Simulation summary

Task: estimate the DFT (PBE) result for PtSeTe [No. 156] (pressure: 1.5 GPa).
Answer: near-Fermi-level density of states (DOS, window half-width ≈ 0.2 eV) 0.333 states/eV per atom and Fermi velocity averaged over the Fermi surface 5.292 10⁵ m/s

Q: What does HSE06@PBE give for Mg2Cd2Se3Te [Cm]?
A: The calculated band gap E<sub>g</sub> is 1.7 eV.

Q: What does DFT (PBE) give for zinc-blende SiGe [F-43m] (-2.25% biaxial strain in the (001) plane)?
A: The calculated minimum direct band gap is 1.756 eV.

Task: estimate the AM05 result for ordered W<sub>0.5</sub>Mo<sub>0.5</sub> [No. 65] (+1.6% strain along the [001] axis, no transverse cell relaxation).
Answer: lowest q = 0 optical phonon frequency ν<sub>opt</sub> (minus sign if imaginary) 142.5 cm^-1

Q: What does WC give for MoP [P-6m2]?
A: The near-Fermi-level density of states (DOS, window half-width ≈ 0.2 eV) is 0.375 states/eV per atom and the Fermi velocity averaged over the Fermi surface is 6.438 10⁵ m/s.

Task: estimate the DFT (PBEsol) result for HfGeSiO6 [P2].
Answer: ΔH<sub>f</sub> -2.6 eV per atom

Task: estimate the r2SCAN meta-GGA result for RhCu<sub>2</sub> [No. 164].
Answer: ρ<sub>calc</sub> 10.22 g/cc, average nearest-neighbor distance 2.544 angstrom, cell length a 2.618 angstrom, cell parameter along the c axis 6.292 angstrom and average Rh-site bond length (12 nearest neighbors) 2.622 angstrom

Task: estimate the PW91 result for Hf2GeSiO8 [R3m].
Answer: calculated minimum direct band gap 4.530 eV